DFT results

Q: What does r2SCAN+U give for monoclinic Ba₂YNpO₆ (C2/m)?
A: The number of electrons in occupied 5p states per Ba atom is 5.9, the occupied Ba 5p band center relative to the valence band maximum is -12.11 eV, the number of electrons in occupied 4d states per Y atom is 1.2, the occupied Y 4d band center relative to the valence band maximum is -3.49 eV, the number of electrons in occupied 6d states per Np atom is 1.6 and the occupied Np 6d band center relative to the valence band maximum is -3.89 eV.

Q: What does DFT-r2SCAN give for LaZr4N6 (Cmcm)?
A: The number of electrons in occupied 5d states per La atom is 1.4, the occupied La 5d band centre relative to EF is -4.08 eV, the number of electrons in occupied 4f states per La atom is 0.2, the occupied La 4f band centre relative to EF is -3.24 eV, the number of electrons in occupied 4d states per Zr atom is 2.1 and the occupied Zr 4d band centre relative to EF is -4.55 eV.

Task: estimate the DFT-r2SCAN result for orthorhombic BaPt₅Ge₂ (Immm).
Answer: number of electrons in occupied 4p states per Ge atom 2.9 and occupied Ge 4p band centre relative to EF -4.70 eV

Q: What does DFT-r2SCAN give for tetragonal Cr₃FeIr₁₂ (P4/mmm)?
A: The number of electrons in occupied 3d states per Cr atom is 5.0, the occupied Cr 3d band centre relative to EF is -2.48 eV, the number of electrons in occupied 3d states per Fe atom is 6.5, the occupied Fe 3d band centre relative to EF is -3.56 eV, the number of electrons in occupied 5d states per Ir atom is 7.9 and the occupied Ir 5d band centre relative to EF is -3.68 eV.

Q: What does r2SCAN+rVV10 give for monoclinic C₂₁H₁₅BrO (Cc)?
A: The number of electrons in occupied 2p states per C atom is 2.8, the occupied C 2p band center relative to the valence band maximum is -4.65 eV, the number of electrons in occupied 1s states per H atom is 0.7, the occupied H 1s band center relative to the valence band maximum is -5.71 eV, the number of electrons in occupied 2p states per O atom is 4.6 and the occupied O 2p band center relative to the valence band maximum is -2.93 eV.

Task: estimate the DFT-r2SCAN result for tetragonal Sr₂PdCu₃Sb₄ (P4̄m2).
Answer: number of electrons in occupied 5p states per Sb atom 4.0 and occupied Sb 5p band centre relative to EF -3.25 eV

Q: What does DFT-r2SCAN give for Mg2Be3(PO4)3(OH)·6H2O (P63)?
A: The number of electrons in occupied 1s states per H atom is 0.4, the occupied H 1s band center relative to the valence band maximum is -6.58 eV, the number of electrons in occupied 3p states per P atom is 1.1, the occupied P 3p band center relative to the valence band maximum is -4.78 eV, the number of electrons in occupied 2p states per O atom is 5.1 and the occupied O 2p band center relative to the valence band maximum is -2.91 eV.

Q: What does DFT-r2SCAN give for orthorhombic BaCaCuGe₃ (Fmmm)?
A: The number of electrons in occupied 4p states per Ge atom is 3.4 and the occupied Ge 4p band centre relative to EF is -2.58 eV.